Task: estimate the r2SCAN+rVV10 result for fluorite-type SrCl2.
Answer: zone-center TO phonon frequency 147 1/cm
In experiments on SrCl2 (Fm-3m), the zone-centre TO phonon is 148 cm⁻¹ (fluorite, 298 K).

Task: estimate the r²SCAN result for zinc-blende GaAs.
Answer: zone-center TO phonon frequency 265 1/cm
As measured, it has a zone-centre TO phonon of 271 cm⁻¹ (300 K, absorption spectra).

Task: estimate the MS2 result for zinc-blende GaP (F-43m).
Answer: zone-center TO phonon frequency 366 1/cm
When it is measured, the zone-centre TO phonon is 367 cm⁻¹ (zincblende, Raman).

Task: estimate the r2SCAN+rVV10 result for brucite MgO2H2 (P-3m1) (remark: the highest polar mode's).
Answer: zone-center TO phonon frequency 3823 1/cm

Q: What does optB86b-vdW give for rock-salt NaBr (Fm-3m)?
A: The zone-center TO phonon frequency is 142 1/cm.
In the lab, NaBr (Fm-3m) shows a zone-centre TO phonon of 133 cm⁻¹ (rock-salt).

Q: What does PBEsol give for alpha-MoO3 (Pnma) (remark: the highest polar mode's)?
A: The zone-center TO phonon frequency is 1037 1/cm.

Q: What does r²SCAN give for corundum-type Mg4Ta2O9 (P-3c1) (remark: the highest polar mode's)?
A: The zone-center TO phonon frequency is 773 1/cm.

Task: estimate the r²SCAN result for T′-CuNd2O4 (I4/mmm) (remark: the highest polar mode's).
Answer: zone-center TO phonon frequency 511 1/cm

Task: estimate the r2SCAN+U result for CrCuO2 (R-3m) (remark: the highest polar mode's).
Answer: zone-center TO phonon frequency 690 1/cm

Q: What does revTPSS give for B1 NaF?
A: The zone-center TO phonon frequency is 232 1/cm.
Experimentally, it has a zone-centre TO phonon of 248 cm⁻¹ (single crystal).

Q: What does BLYP give for Mn3O4 (I4_1/amd) (remark: the highest polar mode's)?
A: The zone-center TO phonon frequency is 549 1/cm.

Q: What does B3LYP give for sulvanite VCu3S4 (P-43m) (remark: the highest polar mode's)?
A: The zone-center TO phonon frequency is 445 1/cm.

Q: What does B3LYP give for cryolite-type YK3F6 (P2_1/c) (remark: the highest polar mode's)?
A: The zone-center TO phonon frequency is 403 1/cm.

Q: What does PBE give for rock-salt BaSe (Fm-3m)?
A: The zone-center TO phonon frequency is 99.2 1/cm.
As measured, it has a zone-centre TO phonon of 100 cm⁻¹.

Q: What does LDA give for rock-salt RbBr (Fm-3m)?
A: The zone-center TO phonon frequency is 99.3 1/cm.
In experiments on it, the zone-centre TO phonon is 89.77 cm⁻¹ (300 K).

Task: estimate the LDA result for wolframite-type WNiO4 (remark: the highest polar mode's).
Answer: zone-center TO phonon frequency 812 1/cm

Task: estimate the vdW-DF2 result for rock-salt TiN (Fm-3m).
Answer: zone-center TO phonon frequency 459 1/cm

Q: What does HSEsol give for cubic BAs (F-43m)?
A: The zone-center TO phonon frequency is 726 1/cm.
In experiments on it, the zone-centre TO phonon is 695 cm⁻¹ (zinc blende, Raman scattering).

Q: What does LDA give for zinc-blende CdTe (F-43m)?
A: The zone-center TO phonon frequency is 148 1/cm.
In experiments on it, the zone-centre TO phonon is 147 cm⁻¹ (zinc-blende, 80 K, Raman scattering).

Task: estimate the LDA result for zinc-blende ZnTe.
Answer: zone-center TO phonon frequency 188 1/cm
When it is measured, the zone-centre TO phonon is 177 cm⁻¹ (300 K).

Q: What does BLYP give for γ-CuI?
A: The zone-center TO phonon frequency is 96.5 1/cm.
In experiments on it, the zone-centre TO phonon is 124 cm⁻¹ (zincblende).

Q: What does r2SCAN+D3 give for beta-MnS (F-43m)?
A: The zone-center TO phonon frequency is 295 1/cm.

Q: What does BLYP give for Al2ZnO4 spinel (Fd-3m) (remark: the highest polar mode's)?
A: The zone-center TO phonon frequency is 606 1/cm.

Task: estimate the revPBE+D3 result for spinel Mn2ZnO4 (remark: the highest polar mode's).
Answer: zone-center TO phonon frequency 587 1/cm

Q: What does revPBE give for cubic TiSrO3 (Pm-3m) (remark: the highest polar mode's)?
A: The zone-center TO phonon frequency is 495 1/cm.

Q: What does PBE give for rutile ZnF2 (P42/mnm) (remark: the highest polar mode's)?
A: The zone-center TO phonon frequency is 345 1/cm.

Q: What does MS2 give for rock-salt NaCl?
A: The zone-center TO phonon frequency is 165 1/cm.
Experiment gives it a zone-centre TO phonon of 162 cm⁻¹ (NaCl type).

Task: estimate the B3LYP result for CrBr3 (R-3) (remark: it relaxed far from the starting structure; the highest polar mode's).
Answer: zone-center TO phonon frequency 298 1/cm

Task: estimate the B3LYP result for zinc-blende AlP.
Answer: zone-center TO phonon frequency 432 1/cm
In experiments on it, the zone-centre TO phonon is 54.5 meV (zincblende).

Task: estimate the r2SCAN+D4 result for alpha-Na3PS4 (remark: the highest polar mode's).
Answer: zone-center TO phonon frequency 562 1/cm

Q: What does r2SCAN0 give for Al2W3O12 (Pbcn) (remark: the highest polar mode's)?
A: The zone-center TO phonon frequency is 1097 1/cm.

Task: estimate the rVV10 result for zinc-blende SiC.
Answer: zone-center TO phonon frequency 764 1/cm
Experimentally, it has a zone-centre TO phonon of 795 cm⁻¹ (cubic, CVD material with residual strain, Raman spectroscopy).